| Compound | System | Method | Normal kinetic energy of SiBr at 9.09 fs [eV] | Normal kinetic energy of SiBr at 18.56 fs [eV] | Normal kinetic energy of SiBr at 28.31 fs [eV] | Normal kinetic energy of SiBr at 38.43 fs [eV] | Normal kinetic energy of SiBr at 50.73 fs [eV] | Normal kinetic energy of SiBr at 61.79 fs [eV] |
|---|---|---|---|---|---|---|---|---|
| (111)-oriented Si slab terminated with one H per top atom and then given 0.9 Br-for-H substitutions per nm² | recoil ejection of SiBr from the surface, COM kick to SiBr along the outward normal, E_recoil = 18.78 eV, 3 Si-Si bonds to slab, group's Si at depth 2.26 Å from topmost atom, A_cell = 1.15 nm², T = 0 K, one run | r2SCAN molecular dynamics | 17.87 | 15.67 | 13.38 | 11.96 | 10.79 | 9.81 |